{"compound": "V9Ir", "space_group": "C2/m", "system": "(110) surface, 7.9 Å film", "method": "DFT (LDA)", "density of states within about 0.2 eV of the Fermi level [states/eV per atom]": 1.368}